DFT results

## La₄InGa₃O₁₂ (P1̄)
HSE06 results
LaInO₃–LaGaO₃ mixing energy (Pnma endmembers as reference): 17.12 meV atom⁻¹